Calculated properties

With DFT-r2SCAN, we obtain for an O atom (bonded to 1 In, 1 Ga and 1 Zn; 3.29 Å from the defect) at an O vacancy holding two H (charge +2; as one H on metal and a hydroxyl; the missing O was bonded to 1 In, 1 Ga and 2 Zn; nearest metals Ga at 1.7 Å, Zn at 2.1 Å, Zn at 2.3 Å, In at 2.8 Å and Ga at 3.5 Å) in amorphous InGaZnO_x (In/Ga/Zn molar ratio 1/3/2) (remark: not checked against measurements; a learned potential made the glass; without the cell's charged background, about 0.2 eV higher per unit of positive charge; with the core hole its sign may differ) an initial-state O 1s binding-energy shift (relative to its element's mean in the defect-free film) of 0.28 eV and an initial-state O 1s binding-energy shift (relative to the same atom without the defect) of 0.03 eV. Calculations on an O atom (bonded to 1 In, 1 Ga and 2 Zn; 3.44 Å from the defect) at interstitial H (charge -1; as H on metal; nearest metals In at 1.8 Å, Zn at 2.7 Å, Zn at 2.7 Å, Ga at 2.9 Å and Ga at 3.3 Å) in low-density amorphous structure of InGaZnO₄ at 5.24 grams per cubic centimetre with DFT-r2SCAN (remark: not checked against measurements; a learned potential made the glass; usually not the lowest form at this charge; without the cell's charged background, about 0.2 eV higher per unit of positive charge; with the core hole its sign may differ) yield an initial-state O 1s binding-energy shift (relative to its element's mean in the defect-free film) of 0.23 eV and an initial-state O 1s binding-energy shift (relative to the same atom without the defect) of -0.14 eV.